| compound | system | functional | remark | isotropic ³¹P hyperfine coupling a [MHz] | axial ³¹P hyperfine coupling b (A∥ = a + 2b) [MHz] |
|---|---|---|---|---|---|
| zinc-blende gallium(III) phosphide | Cr_Ga center, charge -2, spin 5/2, about Td symmetry, nucleus: P with 4 Ga at 2.35 to 2.36 Å, 9.74 Å from the atom with the most spin, mean of 12 alike | DD-PBE0 on HSE06 geometries | the isotropic part lacks core polarization | 1.98 | 0.10 |